cubic K2AgSbTe3 (P213) | r2SCAN+rVV10 | shear modulus 8 GPa | Young's modulus 21 GPa
tetragonal Sn2GeO6 (P-421m) | r2SCAN | shear modulus 109 GPa | Young's modulus 280 GPa